Simulation summary

crystal, symmetry, method, bulk elastic modulus [GPa]
TaV2N3, "P31m, #157", DFT (PBEsol), 250